Simulation summary

| crystal | case | functional | remark | result |
|---|---|---|---|---|
| NH4⁺-assisted Ge–Si cleavage by aqueous HF2⁻ in the GeH3-SiH3 model of SiGe | 3 further explicit waters, etchant at 1 mol/L, its parts already together, direct path with no adduct | r2SCAN-D4/SMD//B3LYP-D4 | this method missed its lab check; ωB97M-V's barriers for Ge and SiGe are far above those from measured etch rates | Gibbs energy barrier at 25 °C (largest rise from the reactants or any minimum reached first) 158.0 kJ/mol; log10 of the Eyring rate per bond in s⁻¹ (25 °C, 1 mol/L of preassociated etchant) -14.9 |
| aqueous cleavage of the Si-N bond of Si(SiH3)(NH2)2-NHSiH3 (a cluster model of silicon-rich nitride) by HF with H3O⁺ | 3 further explicit waters, etchant at 1 mol/L, its parts already together, associative path | ωB97M-V/C-PCM//B3LYP-D4 | this method missed its lab check; probably overstates the barrier, as another protonated group would leave first; ωB97M-V's Si-N barriers are far below those from measured etch rates | Gibbs energy barrier at 25 °C (largest rise from the reactants or any minimum reached first, even off the path) 49.0 kJ/mol; log10 of the Eyring rate per bond in s⁻¹ (25 °C, 1 mol/L of preassociated etchant) 4.2 |
| Ta–O bond cleavage in TaO(OH)2-OTaO(OH)2 (a cluster model of Ta2O5) by F⁻ in aqueous solution | 2 further explicit waters, etchant at 1 mol/L, a path on which the metal first binds the new group | r2SCAN-D4/SMD//B3LYP-D4 | this method missed its lab check; rough, as its top isn't a saddle; the metal has fewer neighbors than in many solids, so may react far more easily than its film; the metal may hold too few waters; ωB97M-V's barriers on metals are below measured ones; forms with a further bridge, which can be much lower, were left out | Gibbs energy barrier at 25 °C (largest rise from the reactants or any minimum reached first) 39.1 kJ/mol; log10 of the Eyring rate per bond in s⁻¹ (25 °C, 1 mol/L of etchant) 5.9 |
| aqueous cleavage of the Si-Si bond of SiH-Si at a corner of a ten-atom silicon cage capped with H, as on a (111) face (a cluster model of silicon), by HF2⁻ with NH4⁺ | 3 further explicit waters, etchant at 1 mol/L, its parts already together, associative path | ωB97M-V/C-PCM//B3LYP-D4 | this method missed its lab check; rough, as its top isn't a saddle | Gibbs energy barrier at 25 °C (largest rise from the reactants or any minimum reached first) 126.8 kJ/mol; log10 of the Eyring rate per bond in s⁻¹ (25 °C, 1 mol/L of preassociated etchant) -9.4 |
| Sn-O scission by H3PO4(aq) in Sn(OH)3-OSn(OH)2CH3 (Sn-oxo resist cluster model) | 3 further explicit waters, etchant at 1 mol/L, a path on which the metal first binds the new group | ωB97M-V/SMD//B3LYP-D4 | this method missed its lab check; rough, as its top isn't a saddle; the metal has fewer neighbors than in many solids, so may react far more easily than its film; the metal may hold too few waters; ωB97M-V's barriers on metals are below measured ones; forms with a further bridge, which can be much lower, were left out | Gibbs energy barrier at 25 °C (largest rise from the reactants or any minimum reached first) 44.1 kJ/mol; log10 of the Eyring rate per bond in s⁻¹ (25 °C, 1 mol/L of etchant) 5.1 |
| cleavage of the Si–O bond by aqueous HF2⁻ in the SiF3-OSi(OH)3 cluster model of SiO2 | 1 further explicit water, etchant at 1 mol/L, associative path | LC-ωPBE-D3(BJ)/SMD//B3LYP-D4 | this method missed its lab check; with so few waters the barrier may be far off | Gibbs energy barrier at 25 °C (largest rise from the reactants or any minimum reached first) 36.1 kJ/mol; log10 of the Eyring rate per bond in s⁻¹ (25 °C, 1 mol/L of etchant) 6.5 |
| the aqueous cleavage of the Si-Si bond of Si(SiH3)F2-SiH3 (a cluster model of silicon) by HF2⁻ | 1 further explicit water, etchant at 1 mol/L, an alternative to the lowest path found, associative path | LC-ωPBE-D3(BJ)/SMD//B3LYP-D4 | this method missed its lab check; rough, as a constrained structure stands in for a saddle; with so few waters the barrier may be far off | Gibbs energy barrier at 25 °C (largest rise from the reactants or any minimum reached first) 74.7 kJ/mol |
| Al–Sb bond cleavage in AlCl2(H2O)-SbH2 (a cluster model of AlSb) by HF in aqueous solution | 3 further explicit waters, etchant at 1 mol/L, a path on which the metal first binds the new group | ωB97M-V/C-PCM//B3LYP-D4 | this method missed its lab check; the metal has fewer neighbors than in many solids, so may react far more easily than its film; the metal may hold too few waters; ωB97M-V's barriers on metals are below measured ones | Gibbs energy barrier at 25 °C (largest rise from the reactants or any minimum reached first) 32.2 kJ/mol; log10 of the Eyring rate per bond in s⁻¹ (25 °C, 1 mol/L of etchant) 7.1 |
| the aqueous oxidation of the Si-Si bond of SiF-Si at a corner of a ten-atom cage cut from silicon and capped with H, as on a (111) face (a cluster model of silicon) by ClO⁻ | 3 further explicit waters, etchant at 1 mol/L, multistep oxidation | r2SCAN-D4/SMD//B3LYP-D4 | this method missed its lab check; the vibrations don't confirm a saddle; only the oxidant's O transfer was searched, and its Cl transfer may be much faster | Gibbs energy barrier at 25 °C (largest rise from the reactants or any minimum reached first) 42.7 kJ/mol; log10 of the Eyring rate per bond in s⁻¹ (25 °C, 1 mol/L of etchant) 5.3 |
| the aqueous oxidation of the Si-H bond of Si(OH)3-H by peracetic acid with HF | 3 further explicit waters, etchant at 1 mol/L, its parts already together, an alternative to the lowest path found, multistep oxidation | r2SCAN-D4/SMD//B3LYP-D4 | this method missed its lab check | Gibbs energy barrier at 25 °C (largest rise from the reactants or any minimum reached first) 53.4 kJ/mol |
| aqueous cleavage of the Si-C bond of Si(OH)2-CH2 in the ring Si(OH)2CH2(SiH2CH2) (a cluster model of SiC or SiCO) by HF2⁻ | 3 further explicit waters, etchant at 1 mol/L, associative path | PBE0-D3(BJ)/SMD//B3LYP-D4 | this method missed its lab check | Gibbs energy barrier at 25 °C (largest rise from the reactants or any minimum reached first) 80.2 kJ/mol; log10 of the Eyring rate per bond in s⁻¹ (25 °C, 1 mol/L of etchant) -1.3 |
| Si–N scission of a water-solvated silicon nitride cluster (SiH(OH)2-NHSiH3) by H3PO4 in combination with the H3O⁺ cation | 3 further explicit waters, etchant at 1 mol/L, its parts already together, associative path | r2SCAN-D4/SMD//B3LYP-D4 | this method missed its lab check; ωB97M-V's Si-N barriers are far below those from measured etch rates | Gibbs energy barrier at 25 °C (largest rise from the reactants or any minimum reached first) 17.8 kJ/mol; log10 of the Eyring rate per bond in s⁻¹ (25 °C, 1 mol/L of preassociated etchant) 9.7 |
| rupture of the Si–N bond of Si(NHSiH3)(NH2)2-NH2 (a molecular model of silicon nitride) by the HF2⁻ anion together with the NH4⁺ cation in water | 3 further explicit waters, etchant at 1 mol/L, its parts already together, an alternative to the lowest path found, associative path | r2SCAN-D4/SMD//B3LYP-D4 | this method missed its lab check; ωB97M-V's Si-N barriers are far below those from measured etch rates | Gibbs energy barrier at 25 °C (largest rise from the reactants or any minimum reached first) 29.6 kJ/mol |
| In–O bond cleavage in In(OH)2(H2O)-OIn(OH)2(H2O) (a cluster model of In2O3) by Cl⁻ in aqueous solution | 3 further explicit waters, etchant at 1 mol/L, a path on which the metal first binds the new group | LC-ωPBE-D3(BJ)/SMD//B3LYP-D4 | this method missed its lab check; the metal has fewer neighbors than in many solids, so may react far more easily than its film; the metal may hold too few waters; ωB97M-V's barriers on metals are below measured ones; forms with a further bridge, which can be much lower, were left out | Gibbs energy barrier at 25 °C (largest rise from the reactants or any minimum reached first) 41.2 kJ/mol; log10 of the Eyring rate per bond in s⁻¹ (25 °C, 1 mol/L of etchant) 5.6 |
| the aqueous cleavage of the W-N bond of WO2(OH)-NHWO2OH (a cluster model of the oxidised surface of a nitride of W) by water | 3 further explicit waters, in pure water, hydrolysis | r2SCAN-D4/SMD//B3LYP-D4 | this method missed its lab check; the metal has fewer neighbors than in many solids, so may react far more easily than its film; the metal may hold too few waters; ωB97M-V's barriers on metals are below measured ones; forms with a further bridge, which can be much lower, were left out | Gibbs energy barrier at 25 °C (largest rise from the reactants or any minimum reached first) 23.2 kJ/mol; log10 of the Eyring rate per bond in s⁻¹ (25 °C, in pure water) 8.7 |
| aqueous cleavage of the B-O bond of [BF3-OSiH3]⁻ (a cluster model of borosilicate glass) by acid hydrolysis with H3O⁺ | 3 further explicit waters, etchant at 1 mol/L, direct path with no adduct | r2SCAN-D4/SMD//B3LYP-D4 | this method missed its lab check | Gibbs energy barrier at 25 °C (largest rise from the reactants or any minimum reached first) 99.9 kJ/mol; log10 of the Eyring rate per bond in s⁻¹ (25 °C, 1 mol/L of etchant) -4.7 |
| the aqueous cleavage of the Si-Br bond of Si(SiH3)3-Br (a cluster model of silicon after a halogen's etch) by F⁻ | 3 further explicit waters, etchant at 1 mol/L, associative path | ωB97M-V/SMD//B3LYP-D4 | this method missed its lab check; rough, as its top isn't a saddle | Gibbs energy barrier at 25 °C (largest rise from the reactants or any minimum reached first) 35.6 kJ/mol; log10 of the Eyring rate per bond in s⁻¹ (25 °C, 1 mol/L of etchant) 6.6; log10 of the second-order Eyring rate constant per bond in L mol⁻¹ s⁻¹ (25 °C, dilute limit) 6.6 |
| Sn-O scission by HBr(aq) in Sn(CH3)(OH)2-OSn(OH)2CH3 (Sn-oxo resist cluster model) | 3 further explicit waters, etchant at 1 mol/L, its parts already together, a path on which the metal first binds the new group | PBE0-D3(BJ)/SMD//B3LYP-D4 | this method missed its lab check; the metal has fewer neighbors than in many solids, so may react far more easily than its film; the metal may hold too few waters; ωB97M-V's barriers on metals are below measured ones; forms with a further bridge, which can be much lower, were left out | Gibbs energy barrier at 25 °C (largest rise from the reactants or any minimum reached first) 25.8 kJ/mol; log10 of the Eyring rate per bond in s⁻¹ (25 °C, 1 mol/L of preassociated etchant) 8.3 |
| WO2(OH)-OWO2OH + NH2OH(aq) (W–O cleavage, attack via the etchant's O, WO3 cluster model) | 3 further explicit waters, etchant at 1 mol/L, a path on which the metal first binds the new group | ωB97M-V/C-PCM//B3LYP-D4 | this method missed its lab check; the metal has fewer neighbors than in many solids, so may react far more easily than its film; the metal may hold too few waters; ωB97M-V's barriers on metals are below measured ones; forms with a further bridge, which can be much lower, were left out | Gibbs energy barrier at 25 °C (largest rise from the reactants or any minimum reached first) 45.4 kJ/mol; log10 of the Eyring rate per bond in s⁻¹ (25 °C, 1 mol/L of etchant) 4.8 |
| aqueous scission of the germanium–silicon bond in GeH2(SiH3)-SiH3 (a molecular model for SiGe) by HF in the presence of H3O⁺ | 3 further explicit waters, etchant at 1 mol/L, its parts already together, dissociative path | r2SCAN-D4/SMD//B3LYP-D4 | this method missed its lab check; ωB97M-V's barriers for Ge and SiGe are far above those from measured etch rates | Gibbs energy barrier at 25 °C (largest rise from the reactants or any minimum reached first) 178.3 kJ/mol; log10 of the Eyring rate per bond in s⁻¹ (25 °C, 1 mol/L of preassociated etchant) -18.4 |
| B–O bond breaking by HF2⁻(aq) in the B(OH)2-OSi(OH)3 cluster model of borosilicate glass | 6 further explicit waters, etchant at 1 mol/L, associative path | PBE0-D3(BJ)/SMD//B3LYP-D4 | this method missed its lab check | Gibbs energy barrier at 25 °C (largest rise from the reactants or any minimum reached first) 35.0 kJ/mol; log10 of the Eyring rate per bond in s⁻¹ (25 °C, 1 mol/L of etchant) 6.7 |
| Al–N bond cleavage in Al(OH)2(H2O)-NHAl(OH)2(H2O) (a cluster model of AlN) by H2SO4 in aqueous solution | 3 further explicit waters, etchant at 1 mol/L, its parts already together, a path on which the metal first binds the new group | LC-ωPBE-D3(BJ)/SMD//B3LYP-D4 | this method missed its lab check; the metal has fewer neighbors than in many solids, so may react far more easily than its film; the metal may hold too few waters; ωB97M-V's barriers on metals are below measured ones; forms with a further bridge, which can be much lower, were left out | Gibbs energy barrier at 25 °C (largest rise from the reactants or any minimum reached first) 74.7 kJ/mol; log10 of the Eyring rate per bond in s⁻¹ (25 °C, 1 mol/L of preassociated etchant) -0.3 |
| Si–O bond cleavage in SiF3-OSi(OH)3 (a cluster model of SiO2) by F⁻ in aqueous solution | 6 further explicit waters, etchant at 1 mol/L, an alternative to the lowest path found, associative path | r2SCAN-D4/SMD//B3LYP-D4 | this method missed its lab check | Gibbs energy barrier at 25 °C (largest rise from the reactants or any minimum reached first) 31.4 kJ/mol |
| Sc–O bond cleavage in ScF2(H2O)-OSc(OH)2(H2O) (a cluster model of Sc2O3) by H3PO4 in aqueous solution | 3 further explicit waters, etchant at 1 mol/L, a path on which the metal first binds the new group | LC-ωPBE-D3(BJ)/SMD//B3LYP-D4 | this method missed its lab check; the metal has fewer neighbors than in many solids, so may react far more easily than its film; the metal may hold too few waters; ωB97M-V's barriers on metals are below measured ones; forms with a further bridge, which can be much lower, were left out | Gibbs energy barrier at 25 °C (largest rise from the reactants or any minimum reached first) 42.8 kJ/mol; log10 of the Eyring rate per bond in s⁻¹ (25 °C, 1 mol/L of etchant) 5.3 |